We ran r2SCAN+rVV10 on VI$_{2}$ (Fd$\bar{3}$m) and found that its maximum atomic magnetic moment μ$_{max}$ is 2.66 μ_B, its magnetic polarization J is 0.00 T and its magnetic energy difference ΔE = E$_{other}$ − E$_{FM}$ (lowest-energy other order) is -5 meV per magnetic atom.

When Rb3Bi2Br9 (P321) is calculated with r2SCAN+rVV10, the magnetic moment is 0.00 μB/atom.